DFT results

C14H11DyN2O11 (P-1, triclinic) was studied in r2SCAN+rVV10, where its mean atomic volume equals 9.6 A^3/atom.
Sr2RuRhGe2 (strontium ruthenium rhodium germanide) (P-4m2, tetragonal) was studied in r2SCAN, where its average net Bader charge per Sr atom equals 1.27 e, its average net Bader charge per Ru atom equals -0.58 e, its average net Bader charge per Rh atom equals -0.73 e and its average net Bader charge per Ge atom equals -0.62 e.
Within r2SCAN+rVV10, La8Ir3PtTe4 (lanthanum iridium platinum telluride) (R-3m, rhombohedral) is found to have a real part ε1 of the complex permittivity for 633 nm light of 11 and an absorptive part ε2 of the complex permittivity for 633 nm light of 5.2.
C26H42Cl4N4O (P1, triclinic) was studied in r2SCAN+rVV10 shifted to the HSE06 gap, where its n(589 nm) at 38° from c equals 1.63, its refractive index at 589 nm for light polarized at 16° to a equals 1.76 and its n (λ = 589 nm, E at 26° to b) equals 1.77.
ordered LaTe0.5Se0.125S0.375 (R-3m, rhombohedral) was studied in r2SCAN+rVV10, where its ρ × λ (worst axis) equals 109 ×10⁻¹⁶ Ω m².
Within r2SCAN+rVV10, BaZrAs2 (barium zirconium arsenide) (R-3m, rhombohedral) is found to have a theoretical VBM–CBM gap of 0.00 eV.
RbHgInI4 (rubidium mercury indium iodide) (C2/m, monoclinic) was studied in r2SCAN+rVV10, where its NN In–I separation equals 2.72 angstrom, its shortest Hg–Hg bond length equals 3.30 angstrom and its NN Rb–I separation equals 3.65 angstrom.
Within r2SCAN, Y2Pt3AuGe4 (P-4m2) is found to have a CIE L* of 72, an a* of 8, a b* value of 1 and a C*ab of 8.
Within r2SCAN+rVV10, AuS (C2/m) is found to have an electron effective mass mn* (density of states) of 1.2 m0, an effective density of states in the conduction band at 300 K of 3.3e+19 cm⁻³, a gap to the next-higher conduction band of 0.35 eV, an effective mass of a hole (m*h) of 0.53 m0, a DOS effective mass m*_DOS (holes) of 0.61 m0 and a NV (300 K) of 1.2e+19 cm⁻³.
Within r2SCAN, ScFeRh2 (P4/mmm) is found to have a maximum local spin magnetic moment μ_spin within a sphere of 3.48 Bohr magnetons.
ScRhIrGa (F-43m) was studied in r2SCAN, where its NN Rh–Ga separation equals 2.69 angstrom and its NN Sc–Ir separation equals 2.69 angstrom.
Nd4Zr3O12 (neodymium zirconium oxide) (P-1, triclinic) was studied in r2SCAN (remark: 4f levels left out), where its energy above the convex hull equals 13 meV per atom and its density equals 6.31 g/cm³.